V_Si near the nitrided SiO2/4H-SiC interface on the polar faces, 3.2 Å into the 4H-SiC from interface 1, the Si face, (0001), of 4H-SiC against nitrided SiO2, at a site bonded to 4 C; TASK (remark: one site in one model; the defect moves or rebonds away from this site; its rebonding leaves an atom further out short of a bond; a broken-symmetry spin state; the same calculation in HSE06 missed its lab check); effective correlation energy U for defect charge q = +1: 0.86 eV; effective correlation energy U for defect charge q = 0: -0.50 eV
interstitial O in a-InGaZnO4 at a reduced density of 5.53 g/cm³, at a site where it rests at charge 0 as a peroxide ion, with O bonded to Zn at 2.00 Å, Ga at 2.05 Å, In at 2.38 Å, and O bonded to Zn at 1.97 Å, Zn at 2.11 Å; HISS (remark: a learned potential made the glass; not checked against measurements, and a related check on crystals missed; a single hole may be bound too weakly; one site in one model; includes a lasting rearrangement of the glass); correlation energy U including structural relaxation: -0.47 eV
near-interface oxygen vacancy in a-HfO2/a-Al2O3, within a-HfO2, 3.0 Å beyond interface 1, first shell of 3 Hf; HSE06 (remark: one site in one model; not converged with the cell's size; a lower structure may be missing; this method missed its lab check); effective correlation energy U for defect charge q = +1: -0.27 eV
a Si vacancy near the interface of SiO2 on Si0.5Ge0.5(001) strained to Si, 4.9 Å into the Si0.5Ge0.5 from interface 1, at a site bonded to 2 Ge + 2 Si; r2SCAN (remark: one site in one model; a nearby site is lower; a lower state of another sort isn't counted; a broken-symmetry spin state; the same calculation in HSE06 missed its lab check); effective correlation energy U for defect charge q = 0: 0.41 eV; effective correlation energy U for defect charge q = -1: 0.35 eV
Ge vacancy near the Ge/Si(001) interface with the Ge pseudomorphic, 5.1 Å into Ge from interface 1, 4-fold Ge-coordinated site; TASK (remark: one site in one model; the same calculation in HSE06 missed its lab check); effective correlation energy U for defect charge q = -1: 0.27 eV
interstitial O near the interface of amorphous SiO2 on amorphous InGaZnO4, 5.7 Å into the amorphous InGaZnO4 from interface 1, bonded to 1 In + 1 O + 1 Zn at charge +2, bonded to 2 Ga + 1 In + 1 Zn at charge -2; r2SCAN (remark: one site in one model; includes a wider rearrangement of the stack; the defect moves or rebonds away from this site; not converged with the cell's size; its depth differs with its charge; the same calculation in HSE06 missed its lab check); effective correlation energy U for defect charge q = -1: -0.58 eV
Zr on Si's site near the interface of orthorhombic Hf0.5Zr0.5O2(100) on amorphous SiO2, 1.5 Å into the amorphous SiO2 from interface 1, at a site bonded to 4 O; HISS (remark: one site in one model; the same calculation in HSE06 missed its lab check); effective correlation energy U for defect charge q = -1: 0.67 eV
N_O near the interface of the SiO2-capped polar faces of Al0.25Ga0.75N, 5.5 Å into amorphous SiO2 from interface 2 (N face, (000-1), of Al0.25Ga0.75N), site bonded to 2 Si; TASK (remark: one site in one model; not converged with the cell's size; the same calculation in HSE06 missed its lab check); effective correlation energy U for defect charge q = +1: 0.80 eV
Zn_Hf defect near the interface between amorphous HfO2 and the amorphous In3GaZn2O8 beneath it, within a-HfO2, 1.7 Å beyond interface 2, first shell of 6 O; HSE06 (remark: one site in one model; involves a charge at which the stack's own anions bond to each other; this method missed its lab check); effective correlation energy U for defect charge q = 0: 1.14 eV
substitutional N on the O site in amorphous In-Zn-O (In:Zn = 1:5), site: O, original bond lengths: O–Zn 2.08 and 2.08 Å, O–In 2.20 and 2.31 Å; HISS (remark: a learned potential made the glass; not checked against measurements, and a related check on crystals missed; a single hole may be bound too weakly; one site in one model; includes a lasting rearrangement of the glass); correlation energy U including structural relaxation: -0.39 eV
In vacancy near the In-terminated InP(001)/Al2O3 interface, interface 1 (Al2O3 on the upper cation-terminated (001) face of InP), 1.2 Å into InP, bonded to 2 O + 2 P; HISS (remark: one site in one model; the defect moves or rebonds away from this site; the same calculation in HSE06 missed its lab check); effective correlation energy U for defect charge q = -1: 0.52 eV
W on Si's site near the interface of SiO2 on Si(001) (model 3), within a-SiO2, 1.4 Å beyond interface 2, first shell of 4 O; r2SCAN (remark: one site in one model; includes a wider rearrangement of the stack; the same calculation in HSE06 missed its lab check); effective correlation energy U for defect charge q = 0: 1.52 eV
As vacancy near the interface of pseudomorphic Al0.25Ga0.75As on GaAs(001), depth 3.5 Å in GaAs from interface 1, 4 Ga nearest neighbours; HISS (remark: one site in one model; the same calculation in HSE06 missed its lab check); effective correlation energy U for defect charge q = +2: -0.20 eV; effective correlation energy U for defect charge q = +1: 0.94 eV; effective correlation energy U for defect charge q = 0: -0.08 eV
N_O defect near the interface between amorphous Al2O3 and the amorphous InGa3Zn2O8 beneath it, a-InGa3Zn2O8 side, 0.2 Å from interface 1, local coordination 1 Al + 1 Ga + 1 Zn; HSE06 (remark: one site in one model; a nearby site is lower; a lower state of another sort isn't counted; includes a wider rearrangement of the stack; not converged with the cell's size; this method missed its lab check); effective correlation energy U for defect charge q = +3: 0.35 eV; effective correlation energy U for defect charge q = +2: 0.67 eV
Au on Si's site near the interface of pseudomorphic Si0.75Ge0.25 on Si(001), 2.0 Å into Si from interface 1, 4-fold Si-coordinated site; HSE06 (remark: one site in one model); effective correlation energy U for defect charge q = +1: 0.40 eV; effective correlation energy U for defect charge q = 0: 0.32 eV; effective correlation energy U for defect charge q = -1: 0.54 eV
O_i point defect near the interface of a-HfO2 on a-InGaZn4O7, a-HfO2 side, 2.4 Å from interface 1, nearest neighbors 3 Hf and 1 O (q = +2), 4 Hf (q = -2); TASK (remark: one site in one model; includes a wider rearrangement of the stack; the defect moves or rebonds away from this site; not converged with the cell's size; its depth differs with its charge; the same calculation in HSE06 missed its lab check); effective correlation energy U for defect charge q = 0: 2.70 eV